Computed values

Formula, Symmetry, Case, Functional, Remark, Result
amorphous indium-gallium oxide (1:2 In:Ga), -, "O atom (bonded to 2 In and 1 Ga; 3.53 Å from the defect) at interstitial H (charge -1; as H on metal; nearest metals Ga at 1.6 Å, Ga at 1.8 Å, Ga at 2.9 Å, Ga at 3.1 Å and In at 3.2 Å)", LAK on r2SCAN geometries, such values missed their lab check; a learned potential made the glass; usually not the lowest form at this charge; includes a lasting rearrangement of the glass, ¹⁷O quadrupole coupling constant (C_Q) 4.50 MHz
"Y/Mo co-substituted Pca2₁ HfO2 (Y on 6.25% of cation sites, Mo on 3.12% of cation sites)", -, "0 GPa, Hf29Y2MoO64 quasirandom supercell, single configuration, single domain, 1-axis on the long axis, 3-axis on the polarization vector as defined from cubic fluorite", PBEsol, not checked against measurements, C11 360 GPa; C22 379 GPa; C33 373 GPa; C23 126 GPa; C13 111 GPa; C12 140 GPa
bare r-TiO2(110) (rutile phase), -, "O atom (in ClMoO2; bonded to Mo) of reacted MoO2Cl2 (split into ClMoO2 (on O and Ti) and Cl (on Ti)), surface coverage 0.87 nm⁻²", r2SCAN on r2SCAN+rVV10 geometries, other products may be lower, initial-state Bader charge of O (no core hole) -0.73 e; atoms-in-molecules (AIM) charge on O with the core vacancy present and its charge counted -0.48 e; adsorbate's uptake of Bader electrons in response to core ionisation (overstates the charge transfer) 0.33
an N vacancy with added F near the interface of Si3N4 on the polar faces of GaN, -, "1.4 Å into the GaN from interface 1, the Ga face, (0001), of GaN against Si3N4", HISS, one site in one model; not checked against measurements, "F binding energy at fixed charge state q = +2 (free-atom reference, positive = bound) 6.48 eV; F binding energy at fixed charge state q = +1 (free-atom reference, positive = bound) 3.83 eV; F binding energy at fixed charge state q = 0 (free-atom reference, positive = bound) 4.61 eV; energy released on binding a free F atom when EF lies at the top of the GaN valence band 5.53 eV; binding energy relative to an isolated F atom with the Fermi level at midgap of GaN (positive = bound) 5.23 eV"
surface-hydroxylated m-HfO2(001) (7.6 OH_br/nm²), -, "C atom (bonded to 3 H and C) of intact adsorbed acetic acid, surface coverage 0.95 nm⁻²", PBEsol ΔSCF on r2SCAN+rVV10 geometries, "its lab check passed, but had no case like this; at best metastable, as a reacted form is lower", binding energy Eb of the carbon 1s level with respect to the vacuum level of the surface without adsorbates (calibrated to one measured line) 291.08 eV
tetragonal (P42/nmc) Hf0.5Zr0.5O2:Ho with Ho at a cation-site fraction of 18.8% and compensating V_O at an O-site fraction of 4.69%, -, "stress-free, Hf13Zr13Ho6O61 SQS supercell, one configuration", PBEsol, "not checked against measurements; the tetragonal cell is distorted, and is tetragonal only on average; nearer to cubic than to tetragonal", mean high-frequency relative permittivity 5.16
anatase TiO2 (I41/amd) with Si at 6.25% of the Ti positions and a dopant density of 1.8 × 10²¹ /cm³, -, "periodic charge-neutral doping, pristine r2SCAN lattice constants, SOC not included", LAK on r2SCAN geometries, not checked against measurements, "host-core-aligned shift of the valence band maximum (VBM) with doping 0.067 eV; unfolded weight at the valence band edge Ev 96 %; Si character at the top of the valence band 0.0 %; CBM shift upon doping, with host-core alignment 0.070 eV; spectral weight PKm(k) of the conduction band edge state 93 %; percentage contribution of silicon to the conduction band minimum (CBM) 0.1 %"
lone O atom on freestanding monolayer h-BN hosting a 21.8° tilt boundary of 5–7 rings with homonuclear B–B bonds, -, "arriving from the upper side, at its landing site on the relaxed, face-asymmetric defect", r2SCAN+rVV10, the gap may be that of the cell's other boundary, calculated HOMO–LUMO gap at the Γ point in a periodic sheet of 96 atoms 3.51 eV
BN (boron nitride), F-43m, Er substituting for B, HSE06, -, "maximum stable charge state, q_max 1 e; lower end of the stable charge-state range 0.00 e"
a single Ni adatom on bare GaAs(110), -, -, HSE06+D3(BJ)//r2SCAN+rVV10, "the same calculation in r2SCAN+rVV10 missed its lab check on metal adatoms; the adatom is metastable, as it's lower once it enters or rearranges the surface", adsorption energy relative to the free atom (negative = bound) -1.856 eV
reaction Mo(CH2CHCH2)Cp(CO)2* → Mo(CH2CHCH2)(CO)2* + (Cp)* on Mo(321) precovered with 1.8 CH2CHCH2 per nm², -, periodic surface cell of 1.67 square nanometres, RPBE//rev-vdW-DF2, "the layer rearranges into a higher form than its reference, and a lower one may exist; an adsorbate's ring lies on the surface, and has nearly left its metal; the search may have missed a lower arrangement of the layer", "intrinsic activation energy of the surface step, from the adsorbed reactant 0.70 eV"
baddeleyite (zirconium dioxide), -, "complex of Ta substituting for Zr and Ge substituting for Zr, charge state -1", r2SCAN, -, "O Bader charge (one atom, 1.5 Å from the defect center) -1.27 e; O Bader charge (one atom, 1.6 Å from the defect center) -1.29 e; O Bader charge (one atom, 2.3 Å from the defect center) -1.30 e; O Bader charge (one atom, 2.7 Å from the defect center) -1.34 e; O Bader charge (mean of 2 atoms, 2.8 Å from defect centre) -1.33 e; O Bader charge (one atom, 3.0 Å from the defect center) -1.27 e"
2H-aluminum nitride, -, "complex of Zn substituting for Al and S substituting for N, charge +1, spin 1/2, about Cs symmetry, nucleus: S with 3 Al at 2.19 to 2.27 Å and 1 Zn at 2.23 Å, part of the defect, 3.22 Å from the atom with the most spin", HSE06, the isotropic part lacks core polarization, A_iso(³³S) 3.05 MHz; ³³S anisotropic hf interaction constant b (A_parallel = a_iso + 2b) 5.55 MHz
reaction Ru(cymene)(tmm)* → Ru(CH2C(CH)CH2)(cymene)* + H* on Ru(0001) precovered with 3.8 NH per nm², -, "1.59 nm² cell, cymene: p-cymene, tmm: trimethylenemethane", optB88-vdW//rev-vdW-DF2, the same calculation in rev-vdW-DF2 missed its lab check on clean surfaces' barriers, "intrinsic activation energy of the surface step, from the adsorbed reactant 0.49 eV"
"trimethylsilylated amorphous SiO2 (2.1 OSi(CH3)3 nm⁻², 2.1 OH nm⁻²)", -, "etch step (*O)3Si(OSi(CH3)3) + HF(g) + H2O(g) → (*O)2SiF(OSi(CH3)3) + *OH + H2O(g) (HF breaking the Si-O back bond, with H2O as the proton's relay), Si center with Si-O distances of 1.59, 1.61, 1.65 and 1.65 Å before reaction, 1.61 Å bond cleaved, 1.45 nm² simulation cell", RPBE//r2SCAN+rVV10, not checked against measurements; one patch of a glass that a learned potential made; one site of one small amorphous model, ΔE_ads of the co-adsorbed reactant pair (negative if favorable) -0.34 eV; ΔE_rxn with reactants and products at infinite separation 0.32 eV; net energy change from separated reactants to separated products at the best site located -1.66 eV; energy change on forming the adsorbed products from the separated reactants 0.19 eV
"second saddle point on the aqueous Br2 oxidation pathway of the Zn-Se bond of Zn(OH)(H2O)2-SeH, a cluster model of ZnSe", -, "3 further explicit waters, etchant at 1 mol/L, multistep oxidation; at this point: Zn-Se breaks and Br-Br breaks", B3LYP-D4/C-PCM, -, r(Zn–Se_leaving) 3.082 Å; absolute value of the imaginary frequency 43 1/cm